## TaMnZn in R-3m
DFT-r2SCAN results
formation energy per atom: -0.10 eV/atom

## RbLi6TaO6 in R-3m
DFT-r2SCAN results
formation energy per atom: -2.38 eV/atom

## Hf3NbS8 in R-3m
r²SCAN+rVV10 results
formation energy per atom: -1.61 eV/atom

## PdAu₈In₂ in C2/m, #12
DFT-r2SCAN results
formation energy per atom: -0.11 eV/atom

## La4Pt5Au2 in P2/m
DFT-r2SCAN results
formation energy per atom: -1.10 eV/atom

## CaLaTe₂ in P6₃/mmc, #194
r²SCAN+rVV10 results
formation energy per atom: -1.84 eV/atom

## CrAl₄ in I4/m, #87
DFT-r2SCAN results
formation energy per atom: -0.10 eV/atom
experimental value: CrAl4 (phase not stated): formation enthalpy = -16.4 kcal/mol (298 K)

## Sc₃Hf₂Zr₃ in Immm, #71
DFT-r2SCAN results
formation energy per atom: 0.07 eV/atom

## CaY4Bi5 in Immm
r²SCAN+rVV10 results
formation energy per atom: -1.07 eV/atom

## Li₃Au₃Zn₂ in Immm, #71
DFT-r2SCAN results
formation energy per atom: -0.45 eV/atom

## BaNiIrZn in R3m, #160
DFT-r2SCAN results
formation energy per atom: -0.24 eV/atom

## SnGe2TeSe2 in Cmc21
r²SCAN+rVV10 results
formation energy per atom: -0.18 eV/atom

## Sc₃As in Cmcm, #63
DFT-r2SCAN results
formation energy per atom: -0.83 eV/atom

## Y₅In₂Si in Pbam, #55
DFT-r2SCAN results
formation energy per atom: -0.58 eV/atom

## Ba₂Ti₃Nb₄O₁₈ in P2₁/c, #14
DFT-r2SCAN results
formation energy per atom: -3.19 eV/atom

## ordered Ba₀.₅Ca₀.₅Au in P4/mmm, #123
DFT-r2SCAN results
formation energy per atom: -0.78 eV/atom